## BiGaO₄ (Cmmm, no. 65)
r2SCAN meta-GGA results
r2SCAN electron-phonon coupling constant λ at a doping of 0.05 electrons per atom: 0.43
r2SCAN logarithmically averaged phonon energy ħω_log with 0.05 added electrons per atom: 36.0 meV
Tc (anisotropic, r2SCAN, 0.05 e⁻/atom doping): 2.9 K
Tc at 0.05 e/atom electron doping (r2SCAN): 2.3 K

## MgAl2O4 spinel (Fd-3m)
r2SCAN meta-GGA results
r2SCAN electron-phonon coupling constant λ at a doping of 0.05 electrons per atom: 0.322
r2SCAN logarithmically averaged phonon energy ħω_log with 0.05 added electrons per atom: 45.4 meV
Tc (anisotropic, r2SCAN, 0.05 e⁻/atom doping): 0.4 K
Tc at 0.05 e/atom electron doping (r2SCAN): 0.4 K